Relaxed structures from a DFT study of O on C's site at the threading edge (a-type) dislocation in SiC (P63mc)

They can include metastable forms and reference structures, such as a clean host or a free molecule. Learned potentials proposed many of the starting structures, and made any amorphous part.

The defect in the perfect supercell (C239OSi240), relaxed in r2SCAN:
480
Lattice="15.3883 -15.992 0 15.3883 15.992 0 0 0 10.0766" pbc="T T T"
Si 15.388 -15.756 0.043
Si 7.693 -7.995 -0.001
Si 6.152 -5.331 0.005
Si 9.229 -5.327 -0.001
Si 21.547 -5.327 -0.001
Si 24.624 -5.331 0.005
Si 4.611 -2.665 0.009
Si 7.689 -2.664 0.002
Si 10.768 -2.663 -0.001
Si 20.008 -2.663 -0.001
Si 23.087 -2.664 0.002
Si 26.165 -2.665 0.008
Si 6.146 0.002 0.001
Si 9.227 0 0
Si 12.307 -0.001 0
Si 15.388 -0.001 0
Si 18.469 -0.001 0
Si 21.549 0 0
Si 24.63 0.002 0
Si 10.768 2.663 0.001
Si 13.848 2.662 0.002
Si 16.928 2.662 0.002
Si 20.008 2.663 0.001
Si 9.231 5.329 0
Si 12.309 5.326 0.004
Si 15.388 5.325 0.005
Si 18.467 5.326 0.004
Si 21.545 5.329 0
Si 7.695 7.997 -0.001
Si 10.772 7.993 0.005
Si 13.85 7.989 0.009
Si 16.927 7.989 0.009
Si 20.004 7.993 0.005
Si 12.314 10.66 0.013
Si 15.388 10.657 0.019
Si 18.462 10.66 0.013
Si 13.856 13.348 0.029
Si 16.92 13.348 0.029
C 13.806 -13.259 1.847
C 16.97 -13.259 1.847
C 12.301 -10.635 1.873
C 15.388 -10.641 1.868
C 18.474 -10.635 1.873
C 7.694 -7.997 1.888
C 10.766 -7.984 1.882
C 13.847 -7.984 1.878
C 16.929 -7.984 1.878
C 20.01 -7.984 1.882
C 6.154 -5.334 1.894
C 9.229 -5.326 1.888
C 12.308 -5.324 1.884
C 15.388 -5.323 1.883
C 18.468 -5.324 1.884
C 21.547 -5.326 1.888
C 24.623 -5.334 1.894
C 4.61 -2.674 1.899
C 7.688 -2.665 1.891
C 10.767 -2.663 1.888
C 13.848 -2.662 1.886
C 16.928 -2.662 1.886
C 20.009 -2.663 1.888
C 23.088 -2.665 1.891
C 26.166 -2.674 1.899
C 2.992 -0.016 1.896
C 6.129 -0.002 1.889
C 9.221 -0.001 1.889
C 12.306 0 1.889
C 15.388 0 1.889
C 18.47 0 1.889
C 21.555 -0.001 1.889
C 24.647 -0.002 1.889
C 27.784 -0.016 1.895
C 4.606 2.662 1.879
C 7.687 2.662 1.886
C 10.767 2.662 1.889
C 13.848 2.661 1.89
C 16.928 2.661 1.89
C 20.009 2.662 1.889
C 23.089 2.662 1.886
C 26.17 2.662 1.879
C 6.152 5.331 1.883
C 9.229 5.325 1.889
C 12.308 5.323 1.892
C 15.388 5.322 1.893
C 18.468 5.323 1.892
C 21.547 5.325 1.889
C 24.623 5.331 1.883
C 7.694 7.995 1.888
C 10.767 7.983 1.894
C 13.848 7.981 1.898
C 16.928 7.981 1.898
C 20.009 7.983 1.894
C 12.302 10.63 1.901
C 15.388 10.632 1.908
C 18.475 10.63 1.901
C 13.822 13.249 1.915
C 16.955 13.249 1.915
Si 15.388 -14.155 2.278
O 15.388 15.381 2.272
Si 13.842 -11.516 2.5
Si 16.934 -11.516 2.5
Si 9.235 -8.883 2.515
Si 12.306 -8.868 2.509
Si 15.388 -8.87 2.506
Si 18.47 -8.868 2.509
Si 21.541 -8.883 2.515
Si 7.694 -6.22 2.521
Si 10.769 -6.212 2.516
Si 13.848 -6.21 2.513
Si 16.928 -6.21 2.513
Si 20.007 -6.212 2.516
Si 23.082 -6.22 2.521
Si 6.155 -3.557 2.526
Si 9.229 -3.551 2.52
Si 21.547 -3.551 2.52
Si 24.622 -3.557 2.526
Si 12.308 -3.549 2.517
Si 15.388 -3.549 2.516
Si 18.468 -3.549 2.517
Si 4.59 -0.895 2.524
Si 7.68 -0.889 2.522
Si 10.765 -0.887 2.52
Si 13.847 -0.887 2.519
Si 16.929 -0.887 2.519
Si 20.011 -0.887 2.52
Si 23.096 -0.889 2.521
Si 26.187 -0.895 2.524
Si 3.058 1.782 2.509
Si 6.144 1.777 2.515
Si 9.226 1.776 2.519
Si 12.307 1.775 2.521
Si 15.388 1.775 2.521
Si 18.469 1.775 2.521
Si 21.55 1.776 2.519
Si 24.632 1.777 2.515
Si 27.718 1.782 2.509
Si 4.609 4.446 2.51
Si 7.689 4.44 2.517
Si 10.768 4.437 2.521
Si 13.848 4.436 2.523
Si 16.928 4.436 2.523
Si 20.008 4.437 2.521
Si 23.087 4.44 2.517
Si 26.167 4.446 2.509
Si 9.229 7.1 2.522
Si 12.307 7.097 2.526
Si 15.388 7.096 2.527
Si 18.469 7.097 2.526
Si 21.547 7.1 2.522
Si 10.765 9.755 2.528
Si 13.846 9.752 2.534
Si 16.93 9.752 2.534
Si 20.011 9.755 2.528
Si 12.292 12.391 2.539
Si 15.388 12.395 2.546
Si 18.484 12.391 2.539
Si 1.577 -1.042 2.624
Si 29.199 -1.041 2.624
C 15.388 -14.257 4.284
C 13.852 -11.545 4.39
C 16.924 -11.545 4.39
C 9.234 -8.884 4.41
C 12.311 -8.878 4.403
C 15.388 -8.877 4.401
C 18.465 -8.878 4.403
C 21.542 -8.884 4.41
C 7.694 -6.22 4.416
C 10.77 -6.215 4.411
C 13.849 -6.212 4.407
C 16.927 -6.212 4.407
C 20.006 -6.215 4.411
C 23.082 -6.22 4.416
C 6.154 -3.557 4.42
C 9.23 -3.552 4.415
C 21.546 -3.552 4.415
C 24.622 -3.557 4.42
C 12.309 -3.55 4.412
C 15.388 -3.549 4.411
C 18.467 -3.55 4.412
C 4.615 -0.895 4.416
C 7.69 -0.889 4.416
C 10.768 -0.887 4.414
C 13.848 -0.886 4.413
C 16.928 -0.886 4.413
C 20.008 -0.887 4.414
C 23.087 -0.889 4.415
C 26.161 -0.895 4.416
C 3.076 1.769 4.4
C 6.151 1.775 4.41
C 9.229 1.776 4.414
C 12.308 1.776 4.415
C 15.388 1.776 4.415
C 18.468 1.776 4.415
C 21.547 1.776 4.414
C 24.625 1.775 4.41
C 27.7 1.769 4.4
C 4.612 4.442 4.404
C 7.69 4.44 4.412
C 10.769 4.439 4.416
C 13.848 4.438 4.418
C 16.928 4.438 4.418
C 20.007 4.439 4.416
C 23.086 4.44 4.412
C 26.163 4.442 4.404
C 9.23 7.103 4.416
C 12.309 7.101 4.421
C 15.388 7.1 4.422
C 18.467 7.101 4.421
C 21.546 7.103 4.416
C 10.769 9.764 4.423
C 13.848 9.762 4.429
C 16.928 9.762 4.429
C 20.007 9.764 4.424
C 12.308 12.421 4.437
C 15.388 12.426 4.443
C 18.468 12.421 4.437
C 1.566 -0.923 4.47
C 29.211 -0.922 4.469
Si 13.867 -13.338 4.978
Si 16.91 -13.338 4.978
Si 12.314 -10.657 5.022
Si 15.388 -10.656 5.019
Si 18.462 -10.657 5.022
Si 7.695 -7.998 5.038
Si 10.772 -7.992 5.032
Si 13.849 -7.99 5.028
Si 16.927 -7.99 5.028
Si 20.004 -7.992 5.032
Si 6.155 -5.335 5.044
Si 9.232 -5.329 5.038
Si 12.309 -5.326 5.034
Si 15.388 -5.326 5.033
Si 18.466 -5.326 5.034
Si 21.544 -5.329 5.038
Si 24.621 -5.335 5.044
Si 4.616 -2.672 5.049
Si 7.691 -2.666 5.041
Si 10.769 -2.663 5.037
Si 13.848 -2.663 5.036
Si 16.928 -2.663 5.036
Si 20.007 -2.664 5.037
Si 23.085 -2.666 5.041
Si 26.16 -2.672 5.049
Si 6.152 0 5.038
Si 9.229 0 5.038
Si 12.308 0 5.038
Si 15.388 0 5.038
Si 18.468 0 5.038
Si 21.547 0 5.038
Si 24.624 0 5.038
Si 4.611 2.664 5.028
Si 7.689 2.664 5.036
Si 10.768 2.663 5.039
Si 13.848 2.662 5.04
Si 16.928 2.662 5.04
Si 20.008 2.663 5.039
Si 23.087 2.664 5.036
Si 26.165 2.664 5.028
Si 6.151 5.33 5.032
Si 9.229 5.327 5.039
Si 12.309 5.325 5.042
Si 15.388 5.324 5.043
Si 18.468 5.325 5.042
Si 21.547 5.327 5.039
Si 24.625 5.33 5.032
Si 7.692 7.994 5.038
Si 10.769 7.988 5.045
Si 13.849 7.986 5.048
Si 16.928 7.986 5.048
Si 20.007 7.988 5.045
Si 15.388 15.983 5.016
Si 3.089 -0.003 5.053
Si 27.687 -0.003 5.053
Si 12.308 10.647 5.056
Si 15.388 10.647 5.058
Si 18.468 10.647 5.056
Si 13.847 13.302 5.087
Si 16.929 13.302 5.087
C 15.388 -15.977 6.912
C 13.856 -13.32 6.88
C 16.92 -13.32 6.88
C 12.311 -10.651 6.908
C 15.388 -10.652 6.908
C 18.465 -10.651 6.908
C 7.693 -7.996 6.927
C 10.77 -7.99 6.92
C 13.849 -7.988 6.916
C 16.927 -7.988 6.916
C 20.006 -7.99 6.92
C 6.152 -5.332 6.933
C 9.23 -5.328 6.926
C 12.309 -5.326 6.923
C 15.388 -5.325 6.921
C 18.467 -5.326 6.923
C 21.546 -5.328 6.926
C 24.624 -5.332 6.932
C 4.613 -2.666 6.937
C 7.69 -2.664 6.93
C 10.769 -2.663 6.926
C 13.848 -2.663 6.925
C 16.928 -2.663 6.925
C 20.007 -2.663 6.926
C 23.086 -2.664 6.93
C 26.163 -2.666 6.937
C 3.083 0 6.929
C 6.151 0 6.929
C 9.229 0 6.927
C 12.308 0 6.927
C 15.388 0 6.927
C 18.468 0 6.927
C 21.547 0 6.927
C 24.625 0 6.928
C 27.693 0 6.929
C 4.615 2.665 6.916
C 7.691 2.665 6.925
C 10.769 2.663 6.928
C 13.848 2.663 6.929
C 16.928 2.663 6.929
C 20.007 2.663 6.928
C 23.085 2.665 6.925
C 26.161 2.665 6.916
C 6.154 5.332 6.921
C 9.231 5.329 6.927
C 12.31 5.326 6.931
C 15.388 5.326 6.932
C 18.466 5.326 6.931
C 21.545 5.329 6.927
C 24.622 5.332 6.921
C 7.695 7.996 6.927
C 10.772 7.992 6.933
C 13.85 7.99 6.936
C 16.927 7.99 6.936
C 20.004 7.992 6.933
C 12.315 10.657 6.944
C 15.388 10.655 6.946
C 18.462 10.657 6.944
C 13.858 13.327 6.972
C 16.918 13.327 6.972
Si 12.312 -12.429 7.527
Si 15.388 -12.431 7.527
Si 18.464 -12.429 7.527
Si 10.771 -9.767 7.548
Si 13.849 -9.765 7.542
Si 16.927 -9.765 7.542
Si 20.005 -9.767 7.548
Si 15.388 -7.102 7.549
Si 1.544 0.905 7.53
Si 29.232 0.905 7.529
Si 9.231 -7.105 7.555
Si 12.309 -7.102 7.551
Si 18.467 -7.103 7.551
Si 21.545 -7.105 7.555
Si 4.613 -4.444 7.568
Si 7.691 -4.441 7.56
Si 10.769 -4.44 7.556
Si 13.848 -4.439 7.554
Si 16.928 -4.439 7.554
Si 20.007 -4.44 7.556
Si 23.085 -4.441 7.56
Si 26.163 -4.444 7.568
Si 3.076 -1.775 7.573
Si 6.152 -1.776 7.563
Si 9.23 -1.776 7.559
Si 12.309 -1.776 7.557
Si 15.388 -1.776 7.556
Si 18.468 -1.776 7.557
Si 21.546 -1.776 7.559
Si 24.624 -1.776 7.563
Si 27.7 -1.774 7.573
Si 4.613 0.892 7.562
Si 7.69 0.888 7.558
Si 10.769 0.887 7.558
Si 13.848 0.887 7.559
Si 16.928 0.887 7.559
Si 20.007 0.887 7.558
Si 23.086 0.888 7.558
Si 26.163 0.892 7.561
Si 15.388 3.549 7.561
Si 6.152 3.555 7.552
Si 9.23 3.552 7.558
Si 12.309 3.55 7.56
Si 18.467 3.55 7.56
Si 21.546 3.552 7.558
Si 24.624 3.555 7.552
Si 7.693 6.219 7.556
Si 10.771 6.215 7.561
Si 13.849 6.213 7.564
Si 16.927 6.213 7.564
Si 20.005 6.215 7.561
Si 23.083 6.219 7.556
Si 9.234 8.883 7.561
Si 12.312 8.879 7.568
Si 15.388 8.878 7.571
Si 18.464 8.879 7.568
Si 21.542 8.883 7.562
Si 13.854 11.547 7.585
Si 16.923 11.547 7.585
Si 15.388 14.252 7.612
C 12.295 -12.409 9.419
C 15.388 -12.424 9.427
C 18.481 -12.409 9.419
C 10.765 -9.76 9.442
C 13.847 -9.761 9.437
C 16.929 -9.761 9.437
C 20.011 -9.76 9.442
C 9.228 -7.102 9.45
C 12.308 -7.1 9.445
C 15.388 -7.099 9.444
C 18.468 -7.1 9.445
C 21.548 -7.102 9.45
C 13.848 -4.438 9.449
C 16.928 -4.438 9.449
C 1.576 0.94 9.406
C 29.201 0.94 9.406
C 6.154 3.556 9.447
C 24.622 3.556 9.447
C 4.611 -4.442 9.462
C 7.689 -4.44 9.455
C 10.768 -4.439 9.451
C 20.008 -4.439 9.451
C 23.087 -4.44 9.455
C 26.165 -4.442 9.462
C 3.074 -1.771 9.466
C 6.149 -1.776 9.458
C 9.228 -1.776 9.453
C 12.308 -1.776 9.452
C 15.388 -1.776 9.451
C 18.468 -1.776 9.452
C 21.548 -1.776 9.453
C 24.627 -1.776 9.458
C 27.703 -1.771 9.466
C 4.609 0.891 9.459
C 7.688 0.888 9.453
C 10.767 0.887 9.453
C 13.848 0.886 9.453
C 16.928 0.886 9.453
C 20.009 0.887 9.453
C 23.088 0.888 9.453
C 26.167 0.891 9.459
C 12.309 3.55 9.455
C 15.388 3.549 9.456
C 18.467 3.55 9.455
C 9.231 3.552 9.452
C 21.546 3.552 9.452
C 7.695 6.22 9.451
C 10.772 6.216 9.456
C 13.849 6.214 9.459
C 16.927 6.214 9.459
C 20.004 6.216 9.456
C 23.081 6.22 9.451
C 9.236 8.884 9.456
C 12.313 8.882 9.462
C 15.388 8.88 9.465
C 18.462 8.882 9.462
C 21.54 8.884 9.456
C 13.858 11.56 9.476
C 16.918 11.56 9.476
C 15.388 14.319 9.546
Si 13.823 -13.286 10.042
Si 16.953 -13.286 10.042
Si 12.304 -10.642 10.06
Si 15.388 -10.647 10.057
Si 18.472 -10.642 10.06
Si 10.768 -7.987 10.07
Si 13.848 -7.987 10.066
Si 16.928 -7.987 10.066
Si 20.008 -7.987 10.07
Si 12.308 -5.326 10.072
Si 15.388 -5.325 10.071
Si 18.468 -5.326 10.072
Si 13.848 -2.663 10.074
Si 16.928 -2.663 10.074
Si 3.058 0.008 10.071
Si 27.718 0.008 10.071
Si 4.612 2.673 10.066
Si 7.69 2.666 10.074
Si 23.086 2.666 10.074
Si 26.164 2.673 10.066
Si 6.154 5.334 10.07
Si 24.622 5.334 10.07

The defect in the perfect supercell (C239OSi240, charge +1, net moment 1 μB), relaxed in r2SCAN:
480
Lattice="15.3883 -15.992 0 15.3883 15.992 0 0 0 10.0766" pbc="T T T"
Si 21.541 -5.33 -0.001
Si 24.616 -5.333 0.002
Si 20.001 -2.665 0
Si 23.076 -2.666 0.003
Si 26.149 -2.67 0.007
Si 18.463 0.001 -0.001
Si 21.538 0.001 0.001
Si 24.612 -0.002 0.005
Si 27.69 -0.006 0.006
Si 20.003 2.667 0
Si 23.079 2.666 0.001
Si 26.159 2.664 0.003
Si 15.389 5.332 -0.001
Si 18.465 5.333 -0.001
Si 21.543 5.333 -0.001
Si 10.77 7.994 0
Si 13.849 7.996 0.001
Si 16.927 7.998 -0.001
Si 12.304 10.657 0.005
Si 15.387 10.663 0.003
Si 13.839 13.324 0.006
O 0.306 0.177 1.752
C 13.868 -13.364 1.879
C 16.95 -13.311 1.871
C 12.317 -10.676 1.885
C 15.391 -10.665 1.881
C 18.474 -10.655 1.879
C 7.694 -7.996 1.886
C 10.774 -8.002 1.886
C 13.85 -8 1.884
C 16.927 -7.997 1.884
C 20.006 -7.994 1.884
C 6.154 -5.329 1.885
C 9.234 -5.333 1.885
C 12.31 -5.333 1.885
C 15.387 -5.332 1.885
C 18.464 -5.331 1.886
C 21.541 -5.331 1.888
C 24.616 -5.334 1.891
C 4.616 -2.661 1.881
C 7.695 -2.665 1.883
C 10.773 -2.666 1.885
C 13.849 -2.666 1.886
C 16.925 -2.666 1.887
C 20 -2.665 1.888
C 23.074 -2.666 1.891
C 26.146 -2.672 1.895
C 3.104 0.012 1.871
C 6.166 0.003 1.879
C 9.238 0 1.883
C 12.312 0 1.885
C 15.387 0.001 1.886
C 18.462 0.001 1.888
C 21.534 0.001 1.89
C 24.599 -0.001 1.892
C 27.65 0.001 1.889
C 4.629 2.672 1.876
C 7.7 2.667 1.882
C 10.775 2.666 1.885
C 13.851 2.666 1.886
C 16.927 2.667 1.887
C 20.003 2.668 1.888
C 23.081 2.667 1.889
C 26.163 2.662 1.891
C 6.16 5.333 1.882
C 9.235 5.33 1.885
C 12.312 5.331 1.887
C 15.389 5.333 1.888
C 18.465 5.334 1.888
C 21.542 5.334 1.888
C 24.623 5.329 1.888
C 7.694 7.996 1.887
C 10.768 7.99 1.888
C 13.85 7.997 1.889
C 16.926 8.001 1.888
C 20.002 8.003 1.887
C 12.298 10.646 1.892
C 15.387 10.668 1.891
C 18.458 10.676 1.886
C 13.825 13.287 1.889
C 16.905 13.363 1.88
Si 15.43 -14.143 2.51
Si 13.858 -11.554 2.518
Si 16.94 -11.529 2.511
Si 9.233 -8.885 2.518
Si 12.313 -8.889 2.517
Si 15.389 -8.882 2.514
Si 18.469 -8.878 2.514
Si 21.545 -8.882 2.516
Si 7.695 -6.22 2.517
Si 10.773 -6.222 2.516
Si 13.849 -6.22 2.516
Si 16.926 -6.218 2.516
Si 20.003 -6.217 2.518
Si 23.077 -6.221 2.52
Si 6.159 -3.555 2.515
Si 9.236 -3.556 2.515
Si 12.311 -3.555 2.516
Si 15.387 -3.554 2.517
Si 18.462 -3.554 2.518
Si 21.536 -3.555 2.521
Si 24.607 -3.56 2.523
Si 1.623 -0.888 2.511
Si 4.642 -0.888 2.511
Si 7.704 -0.889 2.513
Si 10.776 -0.889 2.515
Si 13.85 -0.889 2.517
Si 16.924 -0.888 2.518
Si 19.997 -0.888 2.52
Si 23.064 -0.89 2.523
Si 26.121 -0.898 2.53
Si 3.104 1.792 2.508
Si 6.168 1.78 2.512
Si 9.239 1.777 2.515
Si 12.314 1.777 2.517
Si 15.389 1.777 2.518
Si 18.464 1.778 2.519
Si 21.539 1.778 2.52
Si 24.614 1.775 2.523
Si 27.691 1.768 2.525
Si 4.626 4.45 2.512
Si 7.699 4.443 2.515
Si 10.774 4.442 2.517
Si 13.851 4.442 2.518
Si 16.927 4.443 2.519
Si 20.003 4.444 2.519
Si 23.08 4.444 2.52
Si 26.158 4.44 2.52
Si 9.231 7.104 2.518
Si 12.31 7.106 2.519
Si 15.388 7.108 2.52
Si 18.465 7.11 2.519
Si 21.542 7.111 2.518
Si 10.761 9.762 2.522
Si 13.844 9.77 2.522
Si 16.924 9.775 2.52
Si 20.003 9.779 2.517
Si 12.282 12.412 2.53
Si 15.376 12.438 2.526
Si 18.468 12.449 2.519
Si 29.003 -1.022 2.62
C 15.393 -14.236 4.376
C 13.852 -11.559 4.41
C 16.929 -11.551 4.404
C 9.232 -8.885 4.412
C 12.312 -8.89 4.411
C 15.388 -8.888 4.409
C 18.466 -8.884 4.408
C 21.544 -8.884 4.41
C 7.693 -6.218 4.411
C 10.772 -6.222 4.411
C 13.849 -6.222 4.41
C 16.926 -6.22 4.411
C 20.003 -6.219 4.412
C 23.079 -6.22 4.414
C 6.154 -3.552 4.409
C 9.233 -3.555 4.41
C 12.311 -3.556 4.411
C 15.387 -3.555 4.412
C 18.463 -3.554 4.413
C 21.539 -3.554 4.415
C 24.615 -3.556 4.418
C 1.523 -0.873 4.376
C 4.617 -0.886 4.404
C 7.696 -0.889 4.408
C 10.773 -0.89 4.41
C 13.85 -0.889 4.411
C 16.925 -0.889 4.413
C 20 -0.888 4.415
C 23.074 -0.889 4.418
C 26.146 -0.89 4.424
C 3.086 1.781 4.399
C 6.16 1.778 4.406
C 9.236 1.777 4.409
C 12.312 1.777 4.411
C 15.389 1.777 4.412
C 18.465 1.778 4.414
C 21.541 1.778 4.415
C 24.618 1.776 4.417
C 27.696 1.768 4.417
C 4.62 4.444 4.406
C 7.696 4.442 4.409
C 10.773 4.442 4.412
C 13.85 4.443 4.413
C 16.927 4.444 4.413
C 20.004 4.444 4.414
C 23.081 4.443 4.414
C 26.16 4.44 4.414
C 9.232 7.106 4.413
C 12.31 7.108 4.414
C 15.388 7.109 4.414
C 18.465 7.11 4.413
C 21.542 7.11 4.413
C 10.767 9.769 4.417
C 13.846 9.773 4.417
C 16.925 9.777 4.414
C 20.002 9.778 4.412
C 12.301 12.43 4.424
C 15.379 12.442 4.417
C 18.46 12.447 4.41
C 29.207 -0.905 4.458
Si 13.843 -13.333 5.029
Si 16.94 -13.324 5.022
Si 12.309 -10.663 5.035
Si 15.39 -10.66 5.032
Si 18.471 -10.657 5.031
Si 7.693 -7.996 5.036
Si 10.771 -7.998 5.035
Si 13.849 -7.997 5.034
Si 16.928 -7.995 5.033
Si 20.006 -7.994 5.034
Si 6.155 -5.33 5.035
Si 9.234 -5.332 5.035
Si 12.311 -5.332 5.035
Si 15.387 -5.331 5.035
Si 18.464 -5.33 5.036
Si 21.541 -5.331 5.038
Si 24.616 -5.334 5.041
Si 4.619 -2.664 5.033
Si 7.697 -2.666 5.033
Si 10.773 -2.666 5.034
Si 13.849 -2.666 5.035
Si 16.925 -2.665 5.036
Si 20 -2.665 5.038
Si 23.075 -2.666 5.041
Si 26.149 -2.67 5.047
Si 3.087 0.009 5.022
Si 6.163 0.002 5.03
Si 9.238 0 5.033
Si 12.313 0 5.035
Si 15.388 0 5.036
Si 18.462 0.001 5.038
Si 21.536 0.001 5.04
Si 24.607 0.001 5.045
Si 30.762 -0.008 5.026
Si 4.629 2.672 5.029
Si 7.701 2.667 5.032
Si 10.775 2.665 5.035
Si 13.851 2.665 5.036
Si 16.926 2.666 5.037
Si 20.002 2.667 5.038
Si 23.077 2.667 5.039
Si 26.152 2.666 5.04
Si 6.16 5.334 5.033
Si 9.236 5.33 5.035
Si 12.312 5.33 5.037
Si 15.388 5.33 5.037
Si 18.465 5.332 5.037
Si 21.541 5.333 5.037
Si 24.618 5.331 5.037
Si 7.694 7.996 5.037
Si 10.77 7.992 5.039
Si 13.849 7.993 5.039
Si 16.926 7.996 5.038
Si 20.003 7.998 5.036
Si 12.304 10.651 5.045
Si 15.385 10.657 5.04
Si 18.464 10.662 5.036
Si 16.919 13.326 5.029
Si 27.67 0 5.066
Si 13.834 13.304 5.066
C 13.856 -13.335 6.922
C 16.93 -13.324 6.908
C 12.313 -10.665 6.924
C 15.39 -10.662 6.92
C 18.468 -10.659 6.918
C 7.694 -7.996 6.925
C 10.773 -7.999 6.924
C 13.85 -7.998 6.923
C 16.927 -7.996 6.922
C 20.005 -7.995 6.923
C 6.155 -5.329 6.923
C 9.234 -5.332 6.923
C 12.311 -5.332 6.923
C 15.388 -5.332 6.923
C 18.465 -5.331 6.924
C 21.542 -5.33 6.926
C 24.619 -5.331 6.929
C 4.617 -2.663 6.92
C 7.696 -2.666 6.921
C 10.773 -2.666 6.923
C 13.849 -2.666 6.924
C 16.926 -2.665 6.925
C 20.002 -2.665 6.927
C 23.079 -2.665 6.93
C 26.157 -2.666 6.935
C 0.003 0.002 6.918
C 3.082 0.001 6.908
C 6.16 0 6.918
C 9.236 0 6.921
C 12.312 0 6.923
C 15.388 0 6.925
C 18.464 0.001 6.926
C 21.54 0.001 6.928
C 24.617 0.001 6.933
C 27.695 0.002 6.95
C 4.621 2.667 6.916
C 7.698 2.666 6.92
C 10.774 2.666 6.923
C 13.85 2.666 6.925
C 16.927 2.667 6.926
C 20.003 2.667 6.927
C 23.081 2.666 6.928
C 26.16 2.664 6.928
C 6.158 5.332 6.921
C 9.234 5.331 6.924
C 12.312 5.331 6.925
C 15.389 5.332 6.926
C 18.465 5.333 6.926
C 21.543 5.333 6.926
C 24.621 5.33 6.926
C 7.694 7.997 6.925
C 10.771 7.996 6.927
C 13.849 7.997 6.928
C 16.926 7.999 6.926
C 20.004 8 6.925
C 12.309 10.66 6.933
C 15.386 10.664 6.928
C 18.464 10.667 6.924
C 13.849 13.324 6.95
C 16.923 13.337 6.922
Si 15.392 -12.434 7.546
Si 18.475 -12.432 7.542
Si 3.084 -1.776 7.546
Si 1.553 0.896 7.529
Si 4.628 0.892 7.542
Si 12.309 -12.44 7.553
Si 10.771 -9.774 7.555
Si 13.85 -9.772 7.553
Si 16.93 -9.769 7.551
Si 20.009 -9.769 7.552
Si 9.234 -7.108 7.555
Si 12.311 -7.108 7.554
Si 15.388 -7.106 7.554
Si 18.466 -7.106 7.554
Si 21.544 -7.106 7.556
Si 4.618 -4.442 7.553
Si 7.696 -4.443 7.554
Si 10.773 -4.443 7.554
Si 13.849 -4.442 7.555
Si 16.926 -4.441 7.556
Si 20.003 -4.441 7.557
Si 23.079 -4.442 7.56
Si 26.156 -4.446 7.563
Si 6.161 -1.777 7.551
Si 9.236 -1.777 7.553
Si 12.312 -1.777 7.554
Si 15.388 -1.776 7.556
Si 18.463 -1.776 7.557
Si 21.539 -1.776 7.559
Si 24.614 -1.777 7.563
Si 27.69 -1.781 7.57
Si 7.701 0.89 7.551
Si 10.775 0.889 7.554
Si 13.85 0.889 7.556
Si 16.926 0.89 7.557
Si 20.001 0.89 7.558
Si 23.075 0.89 7.561
Si 26.149 0.891 7.568
Si 29.239 0.886 7.558
Si 6.163 3.557 7.55
Si 9.238 3.555 7.554
Si 12.313 3.554 7.556
Si 15.389 3.554 7.557
Si 18.464 3.555 7.557
Si 21.541 3.556 7.558
Si 24.618 3.555 7.559
Si 7.698 6.221 7.554
Si 10.773 6.218 7.557
Si 13.85 6.219 7.558
Si 16.927 6.22 7.557
Si 20.003 6.221 7.557
Si 23.081 6.22 7.557
Si 9.232 8.884 7.558
Si 12.309 8.881 7.561
Si 15.388 8.883 7.559
Si 18.465 8.886 7.556
Si 21.544 8.885 7.555
Si 13.846 11.541 7.568
Si 16.926 11.551 7.553
Si 15.387 14.218 7.558
C 15.394 -12.438 9.443
C 18.476 -12.432 9.438
C 13.851 -9.775 9.448
C 16.93 -9.772 9.446
C 20.009 -9.77 9.446
C 9.235 -7.109 9.45
C 12.311 -7.11 9.449
C 15.388 -7.109 9.448
C 18.466 -7.107 9.449
C 4.617 -4.439 9.448
C 7.695 -4.443 9.448
C 10.773 -4.443 9.449
C 13.849 -4.443 9.449
C 16.926 -4.442 9.45
C 3.081 -1.772 9.443
C 6.158 -1.775 9.446
C 9.235 -1.777 9.448
C 12.311 -1.777 9.449
C 1.564 0.902 9.427
C 4.628 0.893 9.438
C 7.7 0.89 9.445
C 10.775 0.889 9.448
C 13.85 0.89 9.45
C 6.162 3.557 9.444
C 9.237 3.555 9.448
C 12.313 3.555 9.45
C 7.697 6.22 9.449
C 21.544 8.886 9.45
C 12.316 -12.446 9.45
C 10.775 -9.777 9.451
C 21.544 -7.106 9.45
C 20.003 -4.442 9.451
C 23.081 -4.442 9.454
C 26.158 -4.443 9.457
C 15.388 -1.776 9.45
C 18.464 -1.776 9.452
C 21.541 -1.776 9.454
C 24.618 -1.777 9.457
C 27.695 -1.778 9.463
C 16.926 0.89 9.451
C 20.002 0.89 9.453
C 23.079 0.89 9.455
C 26.16 0.887 9.46
C 29.257 0.881 9.482
C 15.389 3.556 9.451
C 18.465 3.557 9.452
C 21.543 3.556 9.453
C 24.623 3.552 9.454
C 10.773 6.22 9.451
C 13.85 6.221 9.452
C 16.927 6.223 9.452
C 20.004 6.223 9.452
C 23.084 6.219 9.451
C 9.233 8.885 9.453
C 12.31 8.885 9.454
C 15.388 8.89 9.454
C 18.464 8.891 9.451
C 13.848 11.553 9.46
C 16.924 11.559 9.45
C 15.391 14.236 9.482
Si 0.044 0.026 9.993
Si 13.855 -13.32 10.067
Si 16.944 -13.307 10.054
Si 12.313 -10.663 10.072
Si 15.391 -10.655 10.068
Si 18.473 -10.653 10.067
Si 7.695 -7.996 10.074
Si 10.773 -7.998 10.073
Si 13.85 -7.995 10.072
Si 16.928 -7.993 10.071
Si 20.006 -7.992 10.072
Si 6.158 -5.331 10.072
Si 9.235 -5.332 10.073
Si 12.311 -5.331 10.073
Si 15.388 -5.33 10.073
Si 18.464 -5.329 10.074
Si 4.624 -2.665 10.068
Si 7.699 -2.666 10.071
Si 10.774 -2.666 10.072
Si 13.85 -2.665 10.073
Si 16.925 -2.665 10.075
Si 3.103 0.004 10.054
Si 6.168 0.001 10.066
Si 9.239 0 10.071
Si 12.313 0 10.073
Si 15.388 0.001 10.074
Si 4.628 2.671 10.063
Si 7.702 2.667 10.07
Si 10.776 2.666 10.073
Si 13.851 2.666 10.074
Si 16.927 2.667 10.075
Si 6.161 5.334 10.07
Si 9.236 5.331 10.073
Si 12.312 5.331 10.075
Si 24.621 5.33 10.075
Si 7.694 7.997 10.075
Si 20.005 7.999 10.074
Si 18.467 10.665 10.072
Si 16.936 13.329 10.067
